| Formula | Space group | Case | Theory | Q_Bader(Pt), q = +3 [e] | Q_Bader(Pt), q = +2 [e] | Q_Bader(Pt), q = 0 [e] |
|---|---|---|---|---|---|---|
| monoclinic zirconium oxide | P2_1/c | Pt interstitial | DFT (r2SCAN) | 1.03 | 0.75 | -0.04 |